Simulation summary

PBEsol gives Ti substituting for Zr (site 1 of 2) in HfZrMoN3 (space group P-6m2) (1 in 8) a D(E) averaged from about 0.4 eV below to about 0.4 eV above E<sub>F</sub> of 0.533 states/eV per atom.